Calculated properties

Ba3MgTaNbO9 [#156] by r2SCAN meta-GGA => rigidity modulus 89 GPa, Young's modulus 221 GPa
Ca8La8Mn7Fe8TiO48 [P1] by r2SCAN+U => rigidity modulus 95 GPa, Young's modulus 244 GPa
Ag7Al3 [C2/m] by r2SCAN meta-GGA => rigidity modulus 30 GPa, Young's modulus 81 GPa
Ca2CrMoO6 [#12] by r2SCAN+U => rigidity modulus 80 GPa, Young's modulus 210 GPa
UGaGe2 [#123] by r2SCAN meta-GGA => rigidity modulus 59 GPa, Young's modulus 145 GPa
PbBiNi2O6 [#146] by r2SCAN meta-GGA => rigidity modulus 62 GPa, Young's modulus 162 GPa
La2GeS5 [#14] by r2SCAN meta-GGA => rigidity modulus 29 GPa, Young's modulus 74 GPa
Cs4Au7Sn2 [#166] by r2SCAN meta-GGA => rigidity modulus 14 GPa, Young's modulus 37 GPa